compound & space group & functional & atomic volume [Å³ per atom] \\
\hline
Cs1 Li2 P1 & R-3m & r²SCAN+rVV10 & 25.1 \\